DFT results

Q: What does harmonic transition-state theory on r2SCAN+rVV10//rev-vdW-DF2 give for the conversion of adsorbed Rh(chd) into adsorbed Rh(cyclo[CH2CHCHCHCHCH]) plus adsorbed H on rhodium (100) (chd: 1,3-cyclohexadiene) (remark: the same calculation in rev-vdW-DF2 missed its lab check on barriers)?
A: The log10 of the forward rate constant in s⁻¹ (200 °C) is 5.7, the log10 of the forward rate constant in s⁻¹ (300 °C) is 7.0 and the log10 of the forward rate constant in s⁻¹ (400 °C) is 7.9.